Computed values

Pb3Si (space group P3m1, no. 156) was studied in LDA, where its DOS near EF (about ±0.2 eV) equals 0.333 states/eV per atom. A sheet of CrBi2S2Te2 (+1.5% biaxial strain in its plane) was studied in GGA-PBEsol, where its DOS near EF (about ±0.2 eV) equals 0.552 states/eV per atom, its electron spin polarization in an energy window around EF equals 99.76 % and its max. atomic spin moment ms equals 3.353 Bohr magnetons. Ag2CoSn (space group P4/nmm) was studied in WC, where its DOS near EF (about ±0.2 eV) equals 0.460 states/eV per atom. Within r²SCAN, Zr3O (space group P6_322, no. 182) (remark: doubtful: the average over energy may be far from the value at the Fermi level itself, and can even change the other way) is found to have a DOS near EF (about ±0.2 eV) of 0.615 states/eV per atom. Within r²SCAN, C15 ZrV2 is found to have a DOS near EF (about ±0.2 eV) of 2.033 states/eV per atom, a c11 of 147.7 GPa, a c12 of 142.6 GPa and a c44 of -8.89 GPa. Within RPBE, InBPAs (space group P3m1, no. 156) (-0.8% biaxial strain in the (10-10) plane) is found to have a DOS near EF (about ±0.2 eV) of 0.047 states/eV per atom. Hf2TaC3 (space group P-3m1, no. 164) was studied in revTPSS, where its DOS near EF (about ±0.2 eV) equals 0.227 states/eV per atom. Within SCAN, IrO2 (space group P4_2/mnm, no. 136) is found to have a DOS near EF (about ±0.2 eV) of 0.468 states/eV per atom. Experimentally, unstrained YCo5 (CaCu5 type, P6/mmm) has an ordered moment of 1.77 μB (for Co, 2c site, neutron diffraction). Within LDA, YCo5 (space group P6/mmm) (-0.5% biaxial strain in the (0001) plane) is found to have a DOS near EF (about ±0.2 eV) of 1.748 states/eV per atom, an electron spin polarization in an energy window around EF of -63.30 % and a max. atomic spin moment ms of 1.399 Bohr magnetons. CoFe2Ni (space group P4/mmm) (on the lattice of CoPd2Ni) was studied in LDA (VWN), where its DOS near EF (about ±0.2 eV) equals 1.233 states/eV per atom, its electron spin polarization in an energy window around EF equals -73.23 % and its max. atomic spin moment ms equals 2.792 Bohr magnetons. Within r²SCAN, TiVO4 (space group Cmmm, no. 65) is found to have a DOS near EF (about ±0.2 eV) of 0.440 states/eV per atom, an electron spin polarization in an energy window around EF of 100 % and a max. atomic spin moment ms of 0.845 Bohr magnetons. Within r²SCAN, CaMoSe2Cl (space group I-4m2) is found to have a DOS near EF (about ±0.2 eV) of 0.543 states/eV per atom. Ta6GaSn (space group P-6m2, no. 187) was studied in LDA, where its DOS near EF (about ±0.2 eV) equals 1.216 states/eV per atom. Within GGA-PBEsol, AuCu3-type ScIn3 (space group Pm-3m, no. 221) is found to have a DOS near EF (about ±0.2 eV) of 0.491 states/eV per atom, an avg. Fermi velocity vF of 6.535 10⁵ m/s, a G_Hill of 27.82 GPa, a Young's modulus (Voigt–Reuss–Hill average) of 73.08 GPa, a c11 of 102.2 GPa and a c12 of 46.65 GPa. Within GGA-PBE, CoNiAl2 (space group Pmm2, no. 25) (+1% uniaxial strain along [001]) is found to have a DOS near EF (about ±0.2 eV) of 0.637 states/eV per atom, an avg. Fermi velocity vF of 3.057 10⁵ m/s, an energy difference ΔE with respect to the unstrained lattice of 0.673 meV per atom and a uniaxial stress (tension positive) of 1.634 GPa. Ga2AlAsSb2 (space group I-4m2, no. 119) was studied in r²SCAN (remark: doubtful: the k-mesh, or the interpolation on it, may be too coarse), where its DOS near EF (about ±0.2 eV) equals 0.341 states/eV per atom. HfTa3C4 (space group Pm-3m, no. 221) (on the lattice of Ta3NbC4) was studied in revPBE, where its DOS near EF (about ±0.2 eV) equals 0.279 states/eV per atom. TiCu (space group Amm2, no. 38) (-1% uniaxial strain along [100]) was studied in r²SCAN, where its DOS near EF (about ±0.2 eV) equals 0.951 states/eV per atom, its energy difference ΔE with respect to the unstrained lattice equals 0.619 meV per atom and its uniaxial stress (tension positive) equals -1.188 GPa. ZrTiSi2 (space group Pmmm) was studied in GGA-PBE, where its DOS near EF (about ±0.2 eV) equals 0.520 states/eV per atom and its avg. Fermi velocity vF equals 4.416 10⁵ m/s. Within GGA-PBEsol, La2Mn3AuSi4 (space group P-4m2) (+1.5% biaxial strain in the (001) plane) is found to have a DOS near EF (about ±0.2 eV) of 0.668 states/eV per atom, an electron spin polarization in an energy window around EF of -9.86 % and a max. atomic spin moment ms of 3.012 Bohr magnetons. Within r2SCAN+SOC, BiTaSe4 (space group Cmmm, no. 65) is found to have a DOS near EF (about ±0.2 eV) of 0.174 states/eV per atom. B2 ScAg was studied in PBEsol+U, where its DOS near EF (about ±0.2 eV) equals 0.845 states/eV per atom. ordered Hf0.5Ti0.5N (space group P4/mmm, no. 123) was studied in GGA-PBE, where its DOS near EF (about ±0.2 eV) equals 0.396 states/eV per atom and its avg. Fermi velocity vF equals 7.590 10⁵ m/s. K2CuGaCl6 (space group Fm-3m, no. 225) was studied in PBE+D4 (remark: doubtful), where its DOS near EF (about ±0.2 eV) equals 0.099 states/eV per atom.